Simulation summary

When rhenium substituting for lead in B1 PbS (chemical potentials referenced to the elemental phases) is calculated with rev-vdW-DF2 with HSE06 band edges (remark: not checked against measurements), the formation energy with Fermi level in mid gap is 2.62 eV and the most stable charge with Fermi level in mid gap is 2 e.

We ran hybrid DFT (HSE06) on scandium substituting for aluminum paired with boron substituting for aluminum in AlN (aluminum nitride) (charge -1, spin 1/2, about C1 symmetry, nucleus: N with 4 Al at 1.88 to 1.93 Å, 3.54 Å from the atom with the most spin) and found that its net p spin on the atom (in its PAW sphere) is 0.019 electrons.

When diamond(100)-(2×1), with one H on each dimer atom, after replacing 4.0 H per nm² by Cl (1.01 nm² surface cell) is calculated with r²SCAN+rVV10, the mean Bader charge before the modification (surface C bonded to 1 Cl of the added atoms) is 0.01 e, the mean Bader charge after the modification (surface C bonded to 1 Cl of the added atoms) is 0.10 e, the mean length of the intact back bonds to C before the modification (surface C bonded to 1 Cl of the added atoms) is 1.566 Å and the mean length of the intact back bonds to C after the modification (surface C bonded to 1 Cl of the added atoms) is 1.563 Å.

When Pd on Mo's site in amorphous Mo2C (mean over sites) is calculated with RPBE on r²SCAN geometries (remark: not checked against measurements; a learned potential made the glass), the substitution energy (against bulk Pd and bulk Mo) is 0.59 eV.